Calculated properties

DFT (LDA) run on Ni2PdIn2 (space group P3m1, #156) (remark: doubtful: it includes the strain energy of another functional's geometry) finished: ΔH_f = -0.22 eV atom⁻¹
DFT-r2SCAN run on TaPd7 (space group Fm-3m) finished: ΔH_f = -0.26 eV atom⁻¹
BEEF-vdW run on Na5PO4Te (space group P4/nmm, #129) finished: ΔH_f = -1.87 eV atom⁻¹
DFT-r2SCAN run on Sc3FeGa3Ge2 (space group P-62m, #189) finished: ΔH_f = -0.63 eV atom⁻¹